First-principles data

DFT (LDA) predicts that TiRu₄Pt [F4̄3m] (constrained to the TiCo₄Pt lattice) has a density of states within about 0.2 eV of the Fermi level of 1.203 states/eV per atom.